First-principles data

Task: estimate the DFT (PBEsol) result for Pt2Zr3Si4 (C2/m) (under biaxial strain of +1.5% in the (010) plane).
Answer: cell volume per atom 16.7 A^3/atom

Task: estimate the DFT (PBEsol) result for Al2Co3Fe (P4/mmm) (+0.5% uniaxial strain parallel to [001]).
Answer: cell volume per atom 11.2 A^3/atom